| compound | symmetry | method | result |
|---|---|---|---|
| Zn2GeSeS3 | Cm | PET-MAD-S 1.6+D3(BJ) (machine-learned potential) | lowest q = 0 optical phonon frequency ν_opt (minus sign if imaginary) 92.53 1/cm |
| YScTe | P4/nmm | MACE-MPA-0 (machine-learned potential) | B_0 68 GPa |